* m-O₂Zr, Ge_Zr-Ta_Zr: DFT-HSE06 complex binding energy (energy released on pairing) for Fermi level at the host's own trapped hole's level -0.07 eV, complex binding energy (energy released on pairing) for Fermi energy at mid-gap 0.20 eV, complex binding energy (energy released on pairing) for neutral defects 0.92 eV
* Ir₄Sc₅Si₁₀ (space group P4/mbm), (210) facet, outermost layer Si, subsurface a half-occupied layer of Si, Si (out of ScSi), ScIr (out of ScIr₂), Si, Sc (out of ScSi), ScSi, a half-occupied layer of Si and Ir₂Si and, on the other side, outermost layer Si, subsurface a half-occupied layer of Si, Si (out of ScSi), Ir (out of ScIr₂), Si, Sc (out of ScSi), ScSi, a half-occupied layer of Si and Ir₂Si: DFT-r2SCAN average surface formation energy 1.71 J m⁻², half the trace of the mean surface stress tensor (tensile positive) 1.9 N/m
* AgInSSe (space group I2₁2₁2₁), (101) facet, outermost layer Se, subsurface In, from the bulk band edges: r2SCAN+rVV10 VBM depth below vacuum 5.77 eV
* CdCu₂GeS₂Se₂ (space group Fmm2), V_Ge center: r2SCAN with HSE06 band edges PL FWHM (300 K, electron capture, initial charge +2) 0.29 eV
* GaNbO₆Sr₂ (space group I4/m), Pr_Sr center: r2SCAN with HSE06 band edges (remark: further charges may be stable) ZPL (h⁺ capture at q = 0) 4.22 eV, lattice relaxation energy for hole capture by the 0 charge state 0.89 eV, mean phonon energy of the q → q + 1 hole-capture transition with q = 0 81 meV, Huang–Rhys factor S (lower bound, hole capture, q = 0) 11.0, classical energy barrier for hole capture by multiphonon emission at charge 0 3.13 eV, PL peak position for radiative hole capture by the 0 charge state 3.33 eV
* alpha-GaGeTe, V_Te center: r2SCAN+rVV10 with HSE06 band edges (0/-) CTL above the VBM 0.47 eV, (0/-) CTL below the CBM 0.43 eV, (-/2-) CTL above the VBM 0.53 eV, (-/2-) CTL below the CBM 0.37 eV
* luzonite (AsCu₃S₄), (001) facet, outermost layer a half-occupied layer of Cu, subsurface 2 S: DFT-r2SCAN azimuthally averaged tensile surface stress -0.1 N/m
* C₇H₆NNaO₃S₂ (space group P2₁2₁2₁), (001) facet, outermost layer H, subsurface CH, from the bulk band edges: r2SCAN+rVV10 EA 2.55 eV
* CaGa₂O₄ (space group Pna2₁): r2SCAN with HSE06 band edges p-type doping limit above the VBM 1.28 eV, n-type doping limit below the CBM -0.16 eV
* Ho2Si4CN6 (space group P21/c), Al on Si's site, site 4e at 0.18 0.23 0.66: r2SCAN with HSE06 band edges (remark: further charges may be stable) number of unpaired electrons in the 0 charge state 1, number of unpaired electrons in the -1 charge state 0.00
* cinnabar (HgS), (11-20) facet, outermost layer S, subsurface 2 Hg, from the bulk band edges: DFT-HSE06 EA 4.44 eV
* Al₂MgO₄ spinel (space group Fd-3m), (110) facet, outermost layer a half-occupied layer of Al, subsurface O: DFT-r2SCAN ESS − EV (filled surface states) 0.48 eV, depth of empty surface states below the conduction band minimum 1.39 eV, azimuthally averaged tensile surface stress -0.1 N/m